{"formula": "chalcopyrite BeGeN₂", "xc": "PBEsol", "static refractive index n(0) averaged over directions": 2.298, "double refraction (ne − no)": 0.017}
{"formula": "orthorhombic BaSr₃SbBr₅", "sg": "Imm2", "case": "(010) biaxial strain, ε = -0.8%", "xc": "PBEsol", "V/N [Å³/atom]": 35.8}
{"formula": "tetragonal LaPt₂Al₂", "sg": "I4/mmm", "xc": "PBEsol", "density of states within about 0.2 eV of the Fermi energy [states/eV per atom]": 0.645, "shear modulus (VRH average) [GPa]": 23.76, "aggregate Young's modulus Y (VRH) [GPa]": 67.08, "second-order elastic constant C11 [GPa]": 153.1, "second-order elastic constant C12 [GPa]": 106.8, "second-order elastic constant C13 [GPa]": 113.5}
{"formula": "rhombohedral KBe₂BO₃F₂", "sg": "R32", "case": "(101̄0) biaxial strain, ε = -0.75%", "xc": "PBEsol", "static dielectric constant": 5.7}